PET-OMAD-S (machine-learned potential) run on CuAg₇ (P4/mmm) (remark: without LO-TO splitting) finished: top optical phonon = 201 cm⁻¹